{"compound": "orthorhombic AgSbS2", "space_group": "Pnma, orthorhombic", "system": "(100) face, d_slab = 9.3 Å", "method": "PBEsol", "surface energy [J m⁻²]": 0.3}
{"compound": "orthorhombic CuGe3As4", "space_group": "Pmn21, orthorhombic", "system": "phosphorus-for-arsenic substitution (P_As) (site 1 of 3), 1/16 substitution", "method": "LDA", "DOS near E_F (about ±0.4 eV) [states/eV per atom]": 0.249}
{"compound": "monoclinic LaCu6In6", "space_group": "C2/m, monoclinic", "system": "lead-for-indium substitution (Pb_In) (site 2 of 3), 1/12 substitution", "method": "r2SCAN+rVV10", "ΔE_sub [eV]": 0.7}
{"compound": "tetragonal U2W", "space_group": "I4/mmm, tetragonal", "system": "neutral vacancy on the uranium sublattice (V_U), W-rich environment, 27 atoms per supercell", "method": "SOGGA", "remark": "doubtful: it includes the strain energy of another functional's geometry", "formation enthalpy [eV]": 2.8}
{"compound": "tetragonal CaMgAgInSe4", "space_group": "I-4, tetragonal", "method": "N12", "hole eff. mass (directional harmonic avg.) [m_e]": 0.660, "isotropic shear modulus μ (Hill approximation) [GPa]": 10.52, "VRH-averaged elastic modulus E [GPa]": 29.16, "maximum phonon frequency at Γ (simulation cell) [cm⁻¹]": 266.1, "mixing enthalpy with respect to I-42m Mg2AgInSe4 and I-42m Ca2AgInSe4 [meV per atom]": -1.567, "ν_H": 0.386}
{"compound": "orthorhombic NbWMoCo5", "space_group": "Amm2, orthorhombic", "system": "neutral molybdenum on the tungsten site (Mo_W), supercell size: 32 atoms", "method": "r2SCAN", "average outward relaxation of the first-neighbor shell around the defect [Å]": 0.001, "maximum host-atom displacement [Å]": 0.022}
{"compound": "MoSi2-type Cr2Al", "system": "beryllium-for-aluminum substitution (Be_Al), 1/9 substitution", "method": "OFR2", "DOS near E_F (about ±0.4 eV) [states/eV per atom]": 0.745}
{"compound": "monoclinic SrN", "space_group": "C2/m, monoclinic", "system": "(010) face, d_slab = 9.3 Å", "method": "PBEsol", "surface energy [J m⁻²]": 0.8}